ωB97X-D3(BJ) predicts that gaseous OsMe3⁺ (triplet, cation of: trimethylosmium) has a shortest Os–C bond length (central atom to ligand) of 1.983 angstrom, a maximum Os–C distance (central atom to ligand) of 2.000 angstrom, a narrowest C–Os–C angle of 109 degrees and a θ$_{max}$(C–Os–C) of 110 degrees.